Computed values

crystal; case; method; remark; areal density of contacts between oxygen in the film and titanium in the electrode [per nm²]; shortest O(film)–Ti(electrode) distance [Å]; mean contact distance between the film's oxygen and the electrode's titanium atoms [Å]; areal density of contacts between nitrogen in the film and titanium in the electrode [per nm²]; shortest N(film)–Ti(electrode) distance [Å]; mean contact distance between the film's nitrogen and the electrode's titanium atoms [Å]
TiN/o-ZrO2/TiN stack in short circuit ((001)-oriented Pca2_1 film, Ti-terminated (111) electrodes); 8 cation planes thick, rock-salt TiN strained to fit the film, abrupt single-domain model, polarization counted from cubic fluorite, with 1/2 O removed and 1/2 N added for each outermost cation at its top interface, polarized toward the top interface, at the interface that the polarization points toward; r2SCAN+rVV10; "not checked against measurements; the film reconstructed here"; 11.3; 2.05; 2.12; 11.3; 2.07; 2.15